| crystal | space group | functional | result |
|---|---|---|---|
| ZnFr₄P₂ | R3̄m, rhombohedral | DFT-PBEsol | elastic stiffness c13 6.77 GPa; elastic stiffness c33 32.17 GPa; elastic stiffness c44 5.10 GPa; ν (Hill average) 0.294; polycrystalline longitudinal sound velocity 2.050 km s⁻¹; aggregate shear-wave velocity VS 1.107 km s⁻¹ |
| Rh₄Co | I4/m, tetragonal | DFT-r2SCAN | elastic stiffness c13 199.0 GPa; elastic stiffness c33 352.8 GPa; elastic stiffness c44 161.4 GPa; maximum local spin moment 2.243 Bohr magnetons; ν (Hill average) 0.300; polycrystalline longitudinal sound velocity 5.858 km s⁻¹ |
| KRb2Ag3BiSb | R3m | DFT-PBEsol | elastic stiffness c13 11.39 GPa; elastic stiffness c33 36.39 GPa; elastic stiffness c44 8.50 GPa; ν (Hill average) 0.322; polycrystalline longitudinal sound velocity 2.304 km s⁻¹; aggregate shear-wave velocity VS 1.180 km s⁻¹ |
| InRbS₂ | R3̄m, rhombohedral | DFT-r2SCAN | elastic stiffness c13 27.48 GPa; elastic stiffness c33 87.97 GPa; elastic stiffness c44 25.26 GPa; ν (Hill average) 0.286; polycrystalline longitudinal sound velocity 4.324 km s⁻¹; aggregate shear-wave velocity VS 2.368 km s⁻¹ |
| ScKTe₂ | P6₃/mmc, hexagonal | DFT-PBEsol | elastic stiffness c13 19.74 GPa; elastic stiffness c33 56.95 GPa; elastic stiffness c44 19.89 GPa; ν (Hill average) 0.255; polycrystalline longitudinal sound velocity 3.612 km s⁻¹; aggregate shear-wave velocity VS 2.073 km s⁻¹ |
| NaKRbP | P6₃mc, hexagonal | SOGGA | elastic stiffness c13 10.20 GPa; elastic stiffness c33 23.17 GPa; elastic stiffness c44 10.32 GPa; ν (Hill average) 0.249; polycrystalline longitudinal sound velocity 3.623 km s⁻¹; aggregate shear-wave velocity VS 2.095 km s⁻¹ |
| RuTaGe | P6̄m2, hexagonal | WC | elastic stiffness c13 107.1 GPa; elastic stiffness c33 410.9 GPa; elastic stiffness c44 63.33 GPa; ν (Hill average) 0.333; polycrystalline longitudinal sound velocity 5.247 km s⁻¹; aggregate shear-wave velocity VS 2.627 km s⁻¹ |
| Cu₂AuBa | R3̄m, rhombohedral | DFT-r2SCAN | elastic stiffness c13 24.54 GPa; elastic stiffness c33 79.94 GPa; elastic stiffness c44 9.39 GPa; ν (Hill average) 0.374; polycrystalline longitudinal sound velocity 3.134 km s⁻¹; aggregate shear-wave velocity VS 1.406 km s⁻¹ |